Calculated properties

## Be3Hg2Se3Te2 in Cm, -2% uniaxial strain along [010]
HSE06 hybrid DFT results
longest Be bond length in the first coordination shell: 2.496 Å
mean strain normal to the load axis: 0.498 %